{"formula": "vanadium disilicide", "sg": "P6_222, #180", "case": "C40 structure, in shear on (0001) along [-12-10], other stresses relaxed", "xc": "DFT-PBEsol", "true (Cauchy) shear stress when sheared by 1.4% [GPa]": 1.95, "true (Cauchy) shear stress when sheared by 3.5% [GPa]": 4.86, "true (Cauchy) shear stress when sheared by 7% [GPa]": 9.64, "true (Cauchy) shear stress when sheared by 10.5% [GPa]": 14.2, "true (Cauchy) shear stress when sheared by 14% [GPa]": 18.4, "true (Cauchy) shear stress when sheared by 17.5% [GPa]": 21.8}
{"formula": "diamond cubic Si", "sg": "Fd-3m", "case": "Ge on Si's site next to interstitial F, net spin 1 μB at charge 0 and 0 μB at charge -1, in a metastable form at charge 0", "xc": "DD-r²SCAN", "remark": "one charge is never the lowest (negative U); the pair isn't bound at some charges", "total mass-weighted distortion ΔQ (0/-1) [amu^½ Å]": 1.22, "maximum atomic displacement between charge states 0 and -1 [angstrom]": 0.10}
{"formula": "zincblende Al0.67Sc0.33N with 4.17% of the cations replaced by Hf and 4.17% of the anions by C", "case": "stress-free, one quasi-random Al30Sc16Hf2C2N46 cell", "xc": "r²SCAN+rVV10", "effective coordination of N atoms": 3.8, "average bond length of N [angstrom]": 1.963, "effective coordination of C atoms": 4.0, "average bond length of C [angstrom]": 1.987}
{"formula": "magnesium oxide", "sg": "Fm-3m, #225", "case": "C at the O position, net spin 3 μB at charge +1 and 2 μB at charge 0", "xc": "DFT-HSE06", "remark": "such energies were too low in their lab check", "photon energy of vertical emission on electron capture at charge +1, if radiative [eV]": 2.87, "vertical photoionization energy for electron emission from charge state 0 [eV]": 5.25, "vertical PL energy, valence band hole captured by the defect at q = 0 [eV]": 1.29, "vertical excitation energy from the VBM to the defect level, initial charge state +1 [eV]": 3.67}
{"formula": "monolayer of MoS2", "case": "one impact of a neutral 50 eV Ar atom, incident at 55° from the normal, on a line that passes 1.18 Å from S at the top and 1.53 Å from S at the top, slab at 0 K, depths below the host's highest atom, negative above it", "xc": "r²SCAN molecular dynamics", "remark": "one trajectory, not a mean", "potential energy change at 139.5 fs [eV]": 11.75, "potential energy change at 679.6 fs [eV]": 7.31}
{"formula": "WO adsorbed on Si-terminated tetragonal WSi2(112) precovered with 16.9 Si per nm²", "case": "1.24 nm² cell", "xc": "RPBE//rev-vdW-DF2", "remark": "the same calculation in rev-vdW-DF2 missed its lab check on clean surfaces; the surface itself rearranges; the layer rearranges into a lower form than its reference", "E_f [reference phases: W(s), H2O(g), H2(g)] [eV]": 0.25, "change in adsorption energy relative to the clean surface (positive = weaker binding) [eV]": 0.70}
{"formula": "gas-phase protolysis Pt(MeCp)(CH3)3 + CH3C(O)OH → Pt(CH3C(O)O)(MeCp)(CH3)2 + CH4", "xc": "transition-state theory with Eckart tunneling on r²SCAN-D4//ωB97X-D3(BJ)", "remark": "the same calculation in ωB97M-V missed its lab check on rates", "common logarithm of the high-pressure limiting rate coefficient in cm³ molecule⁻¹ s⁻¹ at 100 °C": -27.5, "common logarithm of the high-pressure limiting rate coefficient in cm³ molecule⁻¹ s⁻¹ at 200 °C": -25.1, "common logarithm of the high-pressure limiting rate coefficient in cm³ molecule⁻¹ s⁻¹ at 300 °C": -23.4, "common logarithm of the high-pressure limiting rate coefficient in cm³ molecule⁻¹ s⁻¹ at 400 °C": -22.2}
{"formula": "reactant complex of the gas-phase insertion MoHCp(CO)3 + SiCl2 → Mo(SiHCl2)Cp(CO)3", "case": "singlet", "xc": "ωB97X-D3(BJ)", "Mo-H internuclear distance for the bond broken in going from reactants to products [angstrom]": 1.75, "Mo-H Mayer bond order (bond broken by the reaction)": 0.53, "r(Mo–Si) for the bond made in the reaction [angstrom]": 3.50, "molybdenum-silicon bond order from Mayer analysis for the bond that the reaction forms": 0.19, "r(Si–H) for the bond made in the reaction [angstrom]": 1.81, "silicon-hydrogen bond order from Mayer analysis for the bond that the reaction forms": 0.36}
{"formula": "reaction SiCl4* → SiCl3* + Cl* on Si-terminated Mo3Si(110) precovered with 3.0 CO per nm²", "case": "1.35 nm² cell", "xc": "RPBE//rev-vdW-DF2", "remark": "DFT didn't follow the whole path; the reactant is unbound in this method, so this means little", "activation energy from the adsorbed reactant [eV]": 0.67}
{"formula": "rutile titanium dioxide", "sg": "P4_2/mnm, #136", "case": "Os at the Ti position, charge +1, spin 3/2, about D2h symmetry, nucleus: Ti with 6 O at 1.89 to 2.01 Å, 3.02 Å from the atom with the most spin, mean of 2 alike", "xc": "DFT-HSE06", "remark": "not checked against measurements", "⁴⁷Ti QCC [MHz]": -16.8, "nuclear quadrupole coupling asymmetry η": 0.18}
{"formula": "interstitial oxygen in low-density amorphous InGaZnO4 (5.53 g/cm³)", "case": "at a site where it rests at charge 0 as a peroxide ion, with O bonded to Ga at 1.87 Å, Zn at 1.95 Å, and O bonded to Zn at 1.96 Å, Zn at 2.19 Å", "xc": "DD-PBE0", "remark": "a learned potential made the glass; not checked against measurements, and a related check on crystals missed; one site in one model; includes a lasting rearrangement of the glass", "transition level ε(-2/0) measured down from the CBM [eV]": 2.03, "transition level ε(-2/0) measured from the VBM [eV]": 1.69}
{"formula": "step CH3CH2OH* → CH2CH2OH* + H* on COD-precovered Ru(0001) (1.3 COD/nm²)", "case": "1.59 nm² cell, cod: 1,5-cyclooctadiene", "xc": "RPBE//rev-vdW-DF2", "remark": "not checked against measurements", "ΔE_r (each adsorbed species calculated separately) [eV]": 0.22}
{"formula": "one nitrogen atom introduced into the amorphous Ta50N32O18 structure", "case": "mean over cells, no tunneling", "xc": "PBEsol + harmonic transition-state theory on rescaled r²SCAN geometries and vibrations", "remark": "not checked against measurements; a site's energy may be too low, if the glass itself settled; a most stable site has a host atom moved to another place, and a lower one may have been missed; a cell of the glass isn't fully settled; the settled glass's own saddles weren't calculated, which makes the barrier unsure; an unconverged hop may be higher; exchange with the host's own atoms wasn't searched, and may be easier; for H in metallic glasses such barriers are mostly above the measured ones; a learned potential made the glass; may be off by several orders of magnitude", "log₁₀ D (D in m²/s) at 25 °C": -48.4, "log₁₀ D (D in m²/s) at 100 °C": -40.0, "log₁₀ D (D in m²/s) at 400 °C": -25.1}
{"formula": "InAs (F-43m) with Cl on 3.12% of the As sites (5.6×10²⁰ cm⁻³)", "case": "periodic array of neutral dopants, at the undoped r2SCAN+rVV10 lattice, site symmetry mm2, no spin-orbit coupling", "xc": "LAK on r²SCAN geometries", "remark": "not checked against measurements; the host is distorted throughout the cell; other states lie between the host-like edges", "calculated energy gap change due to doping, between the band edges of host character [eV]": 0.264}
{"formula": "silanol-terminated SiO2(101) in the α-cristobalite structure, α_OH = 4.9 OH/nm² (single silanols only)", "case": "reaction O-Co(iPr-amd)* + NH3 → O-Co(NH2)* + HiPr-amd (co-reactant's ligand exchange; following O-H* + Co(iPr-amd)2 → O-Co(iPr-amd)* + HiPr-amd; the grafted Co is bonded to one O and one OH of the surface; iPr-amd = N,N'-diisopropylacetamidinato), 1.63 nm² cell", "xc": "transition-state theory on ωB97M-V//r²SCAN+rVV10", "remark": "r2SCAN+rVV10 missed its lab check on barriers; a barrierless path may exist; the products lie above the transition state; the reference surface isn't in its lowest form; the reference surface relaxed to a lower form", "log10 of the reaction rate per free site in s⁻¹ from the gas at 1 Torr and 200 °C": 3.7, "log10 of the reaction rate per free site in s⁻¹ from the gas at 1 Torr and 300 °C": 3.4, "log10 of the reaction rate per free site in s⁻¹ from the gas at 1 Torr and 400 °C": 3.2, "base-10 logarithm of the rate constant (s⁻¹) at 100 °C, with the adsorbed state as the initial state": 3.7, "base-10 logarithm of the rate constant (s⁻¹) at 200 °C, with the adsorbed state as the initial state": 5.6, "base-10 logarithm of the rate constant (s⁻¹) at 300 °C, with the adsorbed state as the initial state": 6.8}
{"formula": "thermal (plasma-free) ALD of Mo on Mo(321), Mo(CO)6 + O2 chemistry", "case": "doses: 10 Pa for 2 s then 100 Pa for 10 s, with 5 s purges", "xc": "a mean-field microkinetic model on RPBE//rev-vdW-DF2 (worse than guessing on published processes)", "remark": "this model missed its lab check; the growth of metal is probably false, as such processes give oxides; every site acts as a step edge in the model; the model has no sink for the precursor's carbon, so any that stays limits growth; saturation is unsure, as dense layers rebuild the surface; unlimited, CVD-like growth from an endless supply of gas, with solid Mo4O11 favoured", "net areal density of Mo atoms added per cycle at 200 °C [atoms/nm²]": 150000}
{"formula": "the reaction Si3H8* → SiH3SiHSiH3* + H* on Si-terminated NbSi2(10-12) precovered with 9.1 Cl per nm²", "case": "1.53 nm² cell", "xc": "rev-vdW-DF2", "remark": "the layer has a lower arrangement that the search missed; the barrier may be too high, as the path starts above the reactants' lowest state; the surface itself rearranges; the layer rearranges into a higher form than its reference, and a lower one may exist; the search may have missed a lower arrangement of the layer; may include a further rebuilding of the surface", "Si-H bond length in the transition state (breaking bond) [angstrom]": 1.93, "transition-state imaginary-mode wavenumber with immobile slab atoms, sign dropped [cm⁻¹]": 905, "transition-state net Bader charge of the adsorbate [e]": -0.26, "ZPE(TS) − ZPE(reactant state) [eV]": -0.06}
{"formula": "bixbyite-phase Y2O3(111) after hydroxylation, with 3.1 OH/nm² in bridging positions", "case": "Ti atom (in C6H18N3Ti; bonded to 3 N, and to O of the surface) of the adsorbed product of the step O-H* + Ti(NMe2)4 → O-Ti(NMe2)3* + HNMe2, coverage 0.52 per nm²", "xc": "r²SCAN ΔSCF on r²SCAN+rVV10 geometries", "remark": "not checked against measurements; the product may have lower forms; less sure, as electrons probably drifted into a level that the hole pulls down; less sure for a transition metal in a compound", "core-level Ti 2p3/2 binding-energy shift (relative to Ti bonded to 4 N in gaseous Ti(NMe2)4) [eV]": -0.32, "final-state (screening) part of the Ti 2p3/2 shift (relative to Ti bonded to 4 N in gaseous Ti(NMe2)4) [eV]": -0.59}
{"formula": "beta-Ga2O3", "sg": "C2/m", "case": "S on O's site next to interstitial H, on the O site with 3 Ga neighbours at a mean 1.91 Å, net spin 0 μB at charge +3 and 1 μB at charge +2", "xc": "DFT-HSE06", "remark": "one charge is never the lowest (negative U); the pair isn't bound at some charges", "transition level ε(+2/+3) measured from the VBM [eV]": 1.86, "transition level ε(+2/+3) measured down from the CBM [eV]": 2.35}
{"formula": "gaseous Re(SiHCl2)Cl4", "xc": "PW6B95-D3(BJ)//ωB97X-D3(BJ)", "remark": "the singlet is spin-contaminated, so the true gap may be twice this; strong spin-orbit coupling is left out", "E_S − E_T [kJ/mol]": 27.0}
{"formula": "clean (111) surface of aluminum", "case": "surface Al atom (bonded to 6 Al, and to C and Co of the adsorbate; 0.3 Å above the adsorbate-free surface's top heavy atom) beside the adsorbed product of the step Co(C5H5)(CO)* → Co(C5H5)* + CO* (earlier: CoCp(CO)2 dissociates at its bond to CO), coverage 0.91 per nm²", "xc": "r²SCAN ΔSCF on r²SCAN+rVV10 geometries", "remark": "its lab check passed, but had no case like this; the product may have lower forms", "Al 2p3/2 binding energy (referenced to the Fermi level, calibrated to one measured line) [eV]": 72.75, "Al 2p3/2 CLS relative to the substrate component [eV]": 0.10, "ΔBE_initial(Al 2p3/2) vs. substrate peak [eV]": 0.12, "final-state (screening) contribution to the Al 2p3/2 binding energy shift from the substrate line [eV]": -0.02}
{"formula": "P42/nmc tetragonal Hf0.5Zr0.5O2:N (3.12% of anion sites) with charge-compensating V_O (1.56% of O sites)", "case": "clamped to the polar phase's (111) plane at +2% biaxial strain, in its own lowest orientation, one quasi-random Hf16Zr16O61N2 cell", "xc": "DFT (LDA)", "remark": "not checked against measurements; the tetragonal cell is distorted, and is tetragonal only on average", "ε_∞ (mean)": 5.43}
{"formula": "O absorbed interstitially just under the Sc-terminated ScSi(010) surface", "case": "axes c < a < b, the most weakly bound atom of an adsorbed layer of 10.3 O atoms/nm² (6 per cell), with the others left on the surface, most stable site 2.15 to 4.3 Å deep", "xc": "rev-vdW-DF2", "remark": "a whole plane shifted sideways, so it may depend on the slab's size", "O vibrational frequency (lowest of three modes, frozen lattice) [cm⁻¹]": 325, "second lowest of the three O normal-mode frequencies in a rigid host [cm⁻¹]": 350, "O vibrational frequency (highest of three modes, frozen lattice) [cm⁻¹]": 376}
{"formula": "cyclo[CH(SiI2)CHCHCHCH]* → Cp(ads) + SiI2* on the Si-terminated (110) surface of Mo5Si3", "xc": "rev-vdW-DF2", "remark": "not checked against measurements", "ΔE_r (each adsorbed species calculated separately) [eV]": 0.24}